When F6FeGe (No. 148) is calculated with PBEsol, the C13 is 26.30 GPa, the C33 is 87.49 GPa, the C44 is 44.51 GPa, the largest local spin magnetic moment μ_spin is 3.541 μB, the Poisson's ratio from the Hill-averaged bulk and shear moduli is 0.151 and the longitudinal wave velocity of the polycrystalline aggregate is 3.964 km s⁻¹. When PbSe2Zn (No. 160) is calculated with rVV10, the C13 is 23.35 GPa, the C33 is 73.39 GPa, the C44 is 9.50 GPa and the Poisson's ratio from the Hill-averaged bulk and shear moduli is 0.340. We ran PBEsol on Ti2W (No. 139) and found that its C13 is 115.3 GPa, its C33 is 189.1 GPa, its C44 is 26.73 GPa, its Poisson's ratio from the Hill-averaged bulk and shear moduli is 0.373, its longitudinal wave velocity of the polycrystalline aggregate is 4.641 km s⁻¹ and its transverse elastic wave velocity in the polycrystal is 2.090 km s⁻¹. We ran LDA on C2SiTi (No. 156) and found that its C13 is 144.4 GPa, its C33 is 192.0 GPa, its C44 is 73.35 GPa, its Poisson's ratio from the Hill-averaged bulk and shear moduli is 0.315, its longitudinal wave velocity of the polycrystalline aggregate is 8.918 km s⁻¹ and its transverse elastic wave velocity in the polycrystal is 4.635 km s⁻¹. When SSe2Y2 (No. 166) is calculated with rVV10, the C13 is 15.49 GPa, the C33 is 44.67 GPa, the C44 is 8.73 GPa and the Poisson's ratio from the Hill-averaged bulk and shear moduli is 0.284. When CsI2Li (No. 129) is calculated with PBEsol, the C13 is 3.49 GPa, the C33 is 24.56 GPa, the C44 is 2.83 GPa and the Poisson's ratio from the Hill-averaged bulk and shear moduli is 0.364. We ran HSE06+D3(BJ) on GaInSe2 (No. 160) and found that its C13 is 14.38 GPa, its C33 is 44.87 GPa, its C44 is 13.25 GPa and its Poisson's ratio from the Hill-averaged bulk and shear moduli is 0.251. When dicesium pentafluoroaluminate (Cs2AlF5) (No. 123) is calculated with PBEsol, the C13 is 18.29 GPa, the C33 is 78.71 GPa, the C44 is 16.13 GPa, the Poisson's ratio from the Hill-averaged bulk and shear moduli is 0.261, the longitudinal wave velocity of the polycrystalline aggregate is 3.500 km s⁻¹ and the transverse elastic wave velocity in the polycrystal is 1.990 km s⁻¹.